Calculated properties

1. InGaAs2 [P3m1], on the lattice of InGaSb2: r2SCAN meta-GGA calculated band gap 0.00 eV [measured: Ga0.5In0.5As (alloy): band gap = 0.8 eV (polycrystal, 100 K, direct, n = 5e16 to 2.5e18 cm-3, photoconductivity)]
2. AuBr [P42/ncm], -4.5% uniaxial strain along [100]: DFT-LDA calculated band gap 1.30 eV
3. SnGe3Se4 [Cc]: HSE06 hybrid DFT calculated band gap 1.15 eV
4. Zr3GeO8 [I-42m], +2.4% biaxial strain in the (001) plane: GLLB-SC calculated band gap 6.83 eV
5. Ge2ScGaTe5 [P3m1]: HSEsol calculated band gap 0.00 eV
6. ZrHfO4 [Pc]: mBJ calculated band gap 5.05 eV
7. cubic BiLi3 [Fm-3m]: r2SCAN meta-GGA calculated band gap 0.76 eV [measured: band gap = 0.7 eV (thermal gap)]
8. Ag3Na3Tl2Se4 [Cm]: GGA-PBE calculated band gap 1.11 eV
9. MoSeTe [P63mc], +0.5% biaxial strain in the (0001) plane: rev-vdW-DF2 calculated band gap 0.59 eV
10. Al2GaScO6 [R3]: GGA-PBE calculated band gap 4.42 eV
11. MoWSe4, atomically thin sheet, +3% biaxial strain in its plane: GFN1-xTB (tight binding) calculated band gap 1.23 eV
12. Nb3HfSi3Ge [Pm], +0.5% uniaxial strain along [010]: GGA-PBE calculated band gap 0.00 eV
13. SbB7N8 [Amm2]: vdW-DF2 calculated band gap 0.00 eV
14. GaAlP2S6, atomically thin sheet: r2SCAN meta-GGA calculated band gap 1.70 eV
15. ZnAgYP2 [P3m1], on the lattice of LaAgZnP2: GGA-PBE calculated band gap 0.56 eV
16. NbZrHfN3 [Imm2], +1.6% biaxial strain in the (001) plane, other dimensions held: GGA-PBE calculated band gap 0.00 eV